DFT results

formula; symmetry; system; theory; remark; result; expt.
triclinic CdAgGaSe2S; P1; -; DFT-HSE06; -; formation energy per atom -0.64 eV per atom; -
tetragonal In5As4Sb; I-4m2; +2.4% uniaxial strain along [001], other dimensions held; SCAN; -; calculated band gap Eg 0.00 eV; -
CoSn; P63/mmc; -; SOGGA; without LO-TO splitting; top zone-centre optical mode 232 cm-1; -
RbTaF3; Pm-3m; -; DFT-PBEsol; -; lowest zone-centre optic mode frequency (negative when imaginary) 70.97 cm-1; -
trirutile MgBi2O6; -; +1% uniaxial strain along [001]; N12; -; lowest zone-centre optic mode frequency (negative when imaginary) 54.33 cm-1; -
tetragonal MnBeZn2O4; I-42m; -1.6% uniaxial strain along [110]; r²SCAN+rVV10; -; net spin moment 0.62 Bohr magnetons per atom; -
Ga4PAs2Sb; I-4; -; PBEsol0; -; calculated band gap Eg 1.72 eV; -
tetragonal MoNbAl2; P4/mmm; on the lattice of TiNbAl2; r²SCAN+rVV10; -; product of resistivity and electron mean free path along the c direction 9.944 10⁻¹⁶ Ω m²; -
orthorhombic Ga3AlSb2P2; Cmm2; -; DFT-PBEsol; -; "shear modulus (VRH average) 38.20 GPa; VRH Young's modulus 95.93 GPa; ν (Hill average) 0.256; empirically estimated Vickers hardness 5.768 GPa; vL (polycrystal) 5.001 km s⁻¹"; -
tetragonal ZrRu2Ge; P4/mmm; -; PET-OMAD-S (machine-learned potential); -; "elastic stiffness constant C44 94.62 GPa; ν (Hill average) 0.295; vL (polycrystal) 5.794 km s⁻¹; transverse elastic wave velocity in the polycrystal 3.126 km s⁻¹; elastic-constant Debye temperature TD 421.7 K"; -
tetragonal CuAl2AsS2; I-4m2; on the lattice of CuAl2AsSe2; GW (G₀W₀@r²SCAN); -; calculated band gap Eg 1.39 eV; -
orthorhombic Fe6AlGaGe4; Immm; -; DFT (LDA); doubtful: it includes the strain energy of another functional's geometry; formation energy per atom -0.24 eV per atom; -
rutile MgF2; -; -; DFT-PBEsol; -; "⟨ε∞⟩ 2.040; orientationally averaged refractive index in the long-wavelength limit 1.428; ne − no 0.013"; electronic permittivity = 1.9 (rutile), refractive index = 1.38 (at 500 nm), size of the birefringence = 0.012 (single crystal, green light, optically positive)
tetragonal SrMnSn; P4/nmm; -; r²SCAN+rVV10; doubtful: the gap is so narrow that the bands may be crossed or inverted; calculated band gap Eg 0.07 eV; -
tetragonal PdCuGa2; P4/mmm; -; SCAN+rVV10; doubtful: it includes the strain energy of another functional's geometry; formation energy per atom -0.30 eV per atom; -
HfCuGeSi; P4/nmm; -; DFT-r2SCAN; -; "ρph(300 K) in the ab plane 16.36 μΩ·cm; 300 K lattice-scattering resistivity along c 31.02 μΩ·cm; dimensionless electron–phonon coupling λel-ph 0.431; mean free path of electrons at 300 K 7.582 nm"; -